Simulation summary

compound, symmetry, system, method, remark, result
amorphous phase of InGaZnO₄ (270 K/ps quench), -, "Ga atom (neighbours O at 1.88, 1.88, 1.93, 1.99 and 2.02 Å; nearest metal Ga at 2.86 Å), defect-free, quenched sample 4", r2SCAN ΔSCF, not checked against measurements; a learned potential made the glass, XPS chemical shift ΔE_b of the Ga 2p level relative to its mean in the defect-free film 0.26 eV
non-crystalline In–Ga–Zn oxide with [In]:[Ga]:[Zn] = 3:1:1, -, "Zn atom (bonded to 4 O; 2.78 Å from the defect) (the lower in coupling of 2 such) at an O vacancy holding two H (charge 0; as two H on metals; the missing O was bonded to 1 In and 3 Zn; nearest metals Zn at 1.9 Å, Zn at 2.1 Å, In at 2.1 Å, Zn at 2.8 Å and Zn at 3.3 Å)", DFT-r2SCAN, such values missed their lab check; a learned potential made the glass, QCC C_Q for Zn-67 -15.6 MHz; EFG asymmetry parameter η 0.26
addition reaction MoO₂Cl₂ + BH₃ → MoH(O)(BH₂O)Cl₂ in the gas phase, -, -, PW6B95-D3(BJ)//ωB97X-D3(BJ), not checked against measurements, ΔH of reaction at 298 K -85.8 kJ mol⁻¹
uncovered (0001) face of ruthenium, -, "O atom (bonded to Mo, and to Ru of the surface; one of 2 alike) of intact adsorbed MoO2Cl2, coverage 0.99 per nm²", RPBE ΔSCF on r2SCAN+rVV10 geometries, "its lab check passed, but had no case like this; partly dissociated, with a bond stretched by over 18%; at best metastable, as a reacted form is lower", "O 1s core-level binding energy (CLBE, Fermi-level reference, aligned to one measured peak) 529.86 eV"
unsupported 5-cation-layer HfO₂ (1̄11) slab cleaved from the monoclinic P21/c phase, -, with 1 × (3 O replaced by 2 N) on each face per 44 Å² cell, r2SCAN+rVV10, not checked against measurements, "effective CN in cation plane 1, numbered from the surface inward and averaged over both faces 5.5; effective CN in cation plane 2, numbered from the surface inward and averaged over both faces 6.8; effective CN in cation plane 3, numbered from the surface inward and averaged over both faces 6.7"
molybdenum (Mo), Im3̄m, "oxygen interstitial at an edge dislocation with Burgers vector b = 1/2⟨111⟩, Burgers vector 1/2⟨111⟩, line along ⟨112⟩, glide plane (110), one defect per 7.7 Å of line", DFT-PBEsol, the same calculation in r2SCAN missed its lab check in other metals, dislocation binding energy E_b (E_b > 0 means attraction) 2.20 eV
CH₃CH₂CH(a) → CH₃CH₂C(a) + H(a) on the Si-terminated (110) face of Mo₃Si, -, -, r2SCAN+rVV10//rev-vdW-DF2, not checked against measurements, "energy change of the surface reaction, each species adsorbed on its own 0.26 eV"
gas-phase dissociation Ti(NEt2) → Ti + NEt2, -, -, CCSD(T)//ωB97X-D3(BJ), not checked against measurements; a ground state's spin is unsure, dissociation energy at 0 K 2.85 eV